DFT results

When a free-standing (-111) film of 6 cation layers cut from monoclinic (P21/c) ZrO2 (bare, doped with 1 Ta for Zr and 1 N for O per 44 Å² cell, dopants in the outermost cation layer) is calculated with one-shot HSE06 on r2SCAN+rVV10 orbitals and geometries (remark: not checked against measurements), the solution energy (taking up monoclinic TaON and giving off monoclinic ZrO2) is 0.085 eV per Ta. We ran LDA on r2SCAN+rVV10 geometries on a free-standing (001) film of 6 cation layers cut from monoclinic (P21/c) HfO2 (2×1 cell, bare, doped with 1 Ta for Hf and 1 N for O per 53 Å² cell, dopants in the second cation layer) (remark: not checked against measurements) and found that its solution energy (taking up monoclinic TaON and giving off monoclinic HfO2) is 0.470 eV per Ta and its change on doping in the vacuum-level step (face near the dopants minus far face) is -0.21 eV. When a T-phase (P42/nmc) Hf0.5Zr0.5O2 (101) film with 6 layers of metal ions and vacuum on both sides (indexed on a 3.6 × 3.6 × 5.2 Å cell, Hf and Zr in alternate planes, bare, doped with 1 Ta for Hf and 1 N for O per 45 Å² cell, dopants in the middle layers) is calculated with LDA on r2SCAN+rVV10 geometries (remark: not checked against measurements; the doped film is only metastable), the solution energy (taking up monoclinic TaON and giving off monoclinic HfO2) is 0.658 eV per Ta and the magnitude of the change on doping in the vacuum-level step is 0.00 eV.